r²SCAN+rVV10//rev-vdW-DF2 gives atomic iodine bound to Ru(0001) in the presence of 1.9 preadsorbed Cp ligands per nm² (periodic surface cell of 1.59 square nanometres) (remark: the same calculation in rev-vdW-DF2 missed its lab check on clean surfaces) an adsorption energy (negative if bound) of -3.74 eV.

RPBE//rev-vdW-DF2 gives H2 on the Ir(211) surface at a hexafluoroacetylacetonate precoverage of 2.2 nm⁻² (1.82 nm² cell, hfac: hexafluoroacetylacetonate) (remark: the same calculation in rev-vdW-DF2 missed its lab check on clean surfaces; it may split as it lands) an adsorption energy (negative if bound) of 0.07 eV.

RPBE//rev-vdW-DF2 gives Mo(CH2CHCHCH2)3 adsorbed on H-precovered Mo(110) with 11.4 H atoms per nm² (periodic surface cell of 1.75 square nanometres) (remark: the same calculation in rev-vdW-DF2 missed its lab check on clean surfaces) an adsorption energy (negative if bound) of 0.12 eV.